Calculated properties

[r2SCAN meta-GGA] Co2AuS4 [I41/amd], Mn_{Au}, substitution level 1/4: ΔE_sub = -2.04 eV
[BLYP] ordered Mg0.5Zn0.5Sc2Ag [R-3m], Pb_{Mg}, substitution level 1/4: DOS near EF (about ±0.4 eV) = 1.102 states/eV per atom